First-principles data

crystal; space group; case; experiment; method; remark; surface energy γ [J m⁻²]
CoPdGe2; P21, monoclinic; (100) facet, 9.5 Å thick layer; -; GGA-PBEsol; -; 1.32
CdSnMoO6; P312, trigonal; (11-20) facet, 8.0 Å thick layer; -; PET-OMat-S (machine-learned potential); -; 0.90
Ga3As2Sb; Imm2, orthorhombic; (010) facet, 12.3 Å thick layer; -; BLYP+D3(BJ); doubtful: it includes the strain energy of another functional's geometry; 0.98
TaNb2C3; I4/mmm, tetragonal; (001) facet, 6.7 Å thick layer; -; GGA-PBE; doubtful: it includes the strain energy of another functional's geometry; 1.45
SrAlSnH; P3m1, trigonal; (11-20) facet, 6.7 Å thick layer; -; PET-OMat-S (machine-learned potential); -; 0.69
Al2PAs; R3m, rhombohedral; (11-20) facet, 11.8 Å thick layer; -; RPBE; doubtful: it includes the strain energy of another functional's geometry; 0.67
InAlO3; R3m; (11-20) surface, 8.1 Å film; -; MACE-MPA-0 (machine-learned potential); -; 1.12
La2Sn; P63/mmc, hexagonal; (10-10) facet, 14.7 Å thick layer; -; GGA-PBE; -; 0.82
YAgTe2; P-421m; (100) surface, 13.8 Å film; -; PET-OMAD-S (machine-learned potential); -; 0.48
α-iron; -; (111) facet, 9.8 Å thick layer; Fe (Im-3m): mean surface energy 2 J/m² (rounded value); CHGNet 0.3.0 (machine-learned potential); -; 1.72
chalcopyrite InGaP2; I-42d; (110) surface, 8.0 Å film; -; GGA-PBEsol; -; 0.76
FeCo2Pt; Pmmm, orthorhombic; (110) facet, 6.3 Å thick layer; -; MACE-MPA-0 (machine-learned potential); -; 1.79
zinc-blende gallium nitride; -; (110) facet, 11.3 Å thick layer; -; GGA-PBE; -; 1.71
D022 TaAl3; I4/mmm; (100) surface, 11.5 Å film; -; r²SCAN; -; 2.16
InGaSeTe; C2, monoclinic; (100) facet, 12.7 Å thick layer; -; LDA; doubtful: it includes the strain energy of another functional's geometry; 0.19
GaAl2AsSb2; P3m1, trigonal; (11-20) facet, 4.3 Å thick layer; -; revPBE; doubtful: it includes the strain energy of another functional's geometry; 0.36